Simulation summary

compound  space group  system  functional  remark  electronic DOS in a window of about ±0.2 eV centered on the Fermi energy [states/eV per atom]
BaYIn2  P4/mmm  (110) surface, 11.0 Å film  r²SCAN  -  0.489
LaRhGa3  I4mm  (100) surface, 6.4 Å film  HSE06  -  0.542
BaInPdSn2  -  film, in (100) orientation,, approximately 10 Å thick, indexed in the ordered unit cell, with Ga on the outermost In sites  r²SCAN  -  0.574
orthorhombic Ag9Cu  Pmmm, No. 47  -  r²SCAN  -  0.246
cubic RhSn2  Fm-3m, No. 225  (110) surface, slab thickness = 11.2 Å  HSE06  doubtful  0.367
rhombohedral MoTa2W2  R-3m, No. 166  -  r²SCAN  -  0.515
tetragonal CuPtSc  I4mm, No. 107  (100) surface, slab thickness = 8.4 Å  BEEF-vdW  -  0.472
tetragonal AuIr2Si2  I4/mmm, No. 139  (101) surface, slab thickness = 10.4 Å  BEEF-vdW  -  0.286
cubic Au2GaZr  Fm-3m, No. 225  (110) surface, slab thickness = 9.3 Å  HSE06  -  0.555
tetragonal Ta5W4  I4/mmm, No. 139  (110) surface, slab thickness = 20.5 Å  r²SCAN  -  0.781
ZrMoN  P4/nmm  (100) surface, 11.2 Å film  PBEsol  -  0.632
monoclinic Hf2Ni2Zn3  C2/m, No. 12  (001) surface, slab thickness = 11.6 Å  vdW-DF-C09  -  0.600